Calculated properties

- Y$_{3}$CuGeSe$_{7}$ (P6$_{3}$): strained cells' stresses (r2SCAN+rVV10) longitudinal modulus, as AMSET was given it 100 GPa
- Pt$_{6}$Si$_{5}$ (P2$_{1}$/m): r²SCAN net magnetic moment 0.0 μB/atom
- Ca$_{3}$MgTe$_{4}$ (Cmmm): r²SCAN net magnetic moment 0.0 μB/atom
- pyrochlore yttrium zirconate: r²SCAN density 5.43 g/cm³, energy above competing phases 54 meV/atom, cohesive energy 7.36 eV/atom
- Ti2In2N (R-3m): r²SCAN ratio of the second-greatest to the greatest of the three principal plasma energies 1, share of sunlight that a flat surface absorbs 38 %, transmittance of daylight through a film 200 nm thick 0.00 %, plasmonic quality −ε1/ε2 at 555 nm 0.00, reflectance at 555 nm 61 %, contrast of the reflectance between polarisations at 555 nm 8 points
- KLiZnO$_{2}$ (C2/m): r²SCAN volume 13 Å³/atom
- CuAlTeSe (Cc): r2SCAN+rVV10 mean linear thermal expansion at 300 K in the full quasi-harmonic approximation by r2SCAN 8.7 10⁻⁶/K, share of the positive part of the expansion at 300 K that modes with a negative Grüneisen parameter cancel, by r2SCAN 10 %
- Hf$_{2}$ZrN$_{4}$ (Pnma): r²SCAN shear modulus 129 GPa, Young's modulus 327 GPa